Simulation summary

| Crystal | Space group | System | Theory | Remark | Result |
|---|---|---|---|---|---|
| Nb2S | P4/nmm | - | LDA | - | N(E) within ~0.2 eV of EF 0.650 states/eV per atom |
| Zr2MoCu | Fm-3m | - | LDA | - | formation energy -0.1 eV/atom |
| CuSn4 | Ccce | +2% uniaxial strain along [010] | HSE06 | without LO-TO splitting | highest Γ-point phonon frequency 148 cm⁻¹ |
| B2Al2NAsP2 | C2 | - | HISS | - | electron effective mass 0.28 m₀ |
| CaLaPdCu | Amm2 | - | HSE06 | - | formation energy -0.5 eV/atom |
| WV4 | P-1 | - | HSE06 | - | volume per atom 14 Å³ per atom |
| InAl3N3P | Amm2 | - | RPA@r²SCAN | doubtful: it includes the strain energy of another functional's geometry | formation energy -0.7 eV/atom |
| In5Ga2P7 | R3m | - | GFN1-xTB (tight binding) | - | volume per atom 25 Å³ per atom |
| Ti6N | P-31m | +1.5% biaxial strain in the (0001) plane, other dimensions held | HSE06 | - | N(E) within ~0.2 eV of EF 0.449 states/eV per atom; strain energy 7.535 meV/atom; avg. in-plane stress (+ = tension) 5.151 GPa |
| zirconium(IV) telluride | R-3m | - | rev-vdW-DF2 | without LO-TO splitting | highest Γ-point phonon frequency 209 cm⁻¹ |
| VWSe3Te | P3m1 | on the lattice of TaWSe3Te | r²SCAN+D3(BJ) | - | magnetic moment per atom 0.2 Bohr magnetons per atom |
| C2HgN2Se2 | P21/c | - | evGW@r²SCAN | - | theoretical minimum direct energy gap 4.965 eV |
| trifluoroarsine | Pna21 | at 4.5 GPa | r²SCAN0+SOC | - | theoretical minimum direct energy gap 7.699 eV |
| BaAgZn2 | Fm-3m | - | PBEsol | without LO-TO splitting | highest Γ-point phonon frequency 145 cm⁻¹ |
| ZrSnTi2Te8 | C2/m | - | vdW-DF3-opt1 | - | formation energy -0.6 eV/atom |
| ZrSn3S4Se4 | P3m1 | - | HSE06+D3(BJ) | doubtful | direction-averaged hole mass mh (harmonic mean) 1.232 m₀ |
| Co4PtNi | P6/mmm | at 12 GPa | EAM (force field) | without LO-TO splitting | highest Γ-point phonon frequency 344 cm⁻¹ |
| Cs2AuCl | P4/mmm | - | HSE06 | without LO-TO splitting | highest Γ-point phonon frequency 100 cm⁻¹ |
| W3SiGe5 | C2 | +3.6% shear strain between [001] and [010] | r2SCAN | - | mean nearest-neighbour distance 2.603 Å; shortest Ge–neighbor distance in the first coordination shell 2.594 Å; distance from Ge to its farthest first-shell neighbor 2.801 Å |
| SrBi2HfO6 | R3 | - | r²SCAN+D3(BJ) | without LO-TO splitting | highest Γ-point phonon frequency 636 cm⁻¹ |
| silver(I) dicyanamide | Pnma | -3% uniaxial strain along [001], other dimensions held | LDA | - | theoretical bandgap energy 3.5 eV |
| KAuS | Pnma | - | rev-vdW-DF2 | doubtful: it includes the strain energy of another functional's geometry | formation energy -0.8 eV/atom |
| CuBaF3 | Pm-3m | - | r2SCAN | - | density ρ 5.730 g/cc; mean nearest-neighbour distance 2.281 Å; a-axis lattice constant 4.212 Å; avg. NN distance at the Cu site (6 neighbors) 2.106 Å |
| Hf2PdSi2 | Immm | - | PBEsol | - | min. optical phonon freq. at Γ (imag. as negative) 116.6 cm⁻¹ |